At the r2SCAN level, an O atom (bonded to 2 In and 1 Ga; 2.87 Å from the defect) at an O vacancy holding one H (charge -1; as H on metal; the missing O was bonded to 1 In and 3 Ga; nearest metals Ga at 2.0 Å, Ga at 2.2 Å, Ga at 2.5 Å, In at 2.5 Å and In at 2.9 Å) in InGaZnO₄ (amorphous) (remark: such values missed their lab check; a learned potential made the glass; metals trap two of the electrons, and in HSE06 such forms are almost never as stable as charge +1) shows a C_Q (e²qQ/h) of ¹⁷O of 5.61 MHz and an electric-field-gradient (EFG) asymmetry η of 0.61.